{"compound": "W2SSe2Te", "space_group": "P3m1", "system": "neutral Se on the W site (next to 3 S and 3 Se), supercell size: 24 atoms", "method": "DD-r2SCANH", "remark": "doubtful: the k-points may have missed a band edge, or a crossing of bands", "computed highest occupied to lowest unoccupied eigenvalue gap [eV]": 0.610}
{"compound": "PtZr2Ge2", "space_group": "P4/mbm", "system": "(100) slab, t_film = 9.8 Å", "method": "HISS", "computed energy gap [eV]": 0.0}